At the r2SCAN level, the (10-10) surface of Zr5MnSb3 (P-62m) (ending in Sb over Sb and 2 Zr) shows an electron work function of 4.00 eV.

At the r2SCAN level, the (001) surface of Ce2CrN3 (Immm) (ending in N over Ce) shows an electron work function of 2.54 eV.

According to r2SCAN, the (101) surface plane of zirconium sulfide Zr9S2 (I41/amd, #141) (top layer ZrS2, then 2 Zr) has an electron work function of 3.41 eV.

At the r2SCAN level, the (010) surface of Ca2BiPtO6 (P21/c) (ending in O over O and CaO) shows an electron work function of 5.39 eV.

At the r2SCAN level, the (100) surface of ZrNiGa2 (I4mm) (ending in ZrNi over 2 Zr) shows an electron work function of 3.96 eV.

At the r2SCAN level, the (110) surface plane of calcium palladium antimonide Ca2Pd2Sb (C2/c, #15) (top layer Pd, then Ca) shows an electron work function of 3.62 eV.

According to r2SCAN, the (110) surface of Fe5Si2B (I4/mcm) (ending in 2 Fe over Si) has an electron work function of 4.50 eV.

At the r2SCAN level, the (101) surface plane of lutetium iron silicide LuFe2Si2 (I4/mmm, #139) (top layer Lu, then Fe) shows an electron work function of 2.76 eV.

According to r2SCAN, CsCl-type HoHg (111) (top layer Ho, then Hg) has an electron work function of 2.73 eV.

At the r2SCAN level, the (01-12) surface plane of Sc-Pt-Ag-In compound Sc4PtAg2In (R-3m, #166) (top layer Ag, then Sc) shows an electron work function of 3.09 eV.

At the r2SCAN level, the (100) surface plane of Pd-Be compound PdBe5 (F-43m, #216) (top layer Be, then 2 Be) shows an electron work function of 4.81 eV.

At the r2SCAN level, the (101) surface plane of yttrium nickel germanide YNi2Ge2 (I4/mmm, #139) (top layer Ni, then Ge) shows an electron work function of 4.84 eV.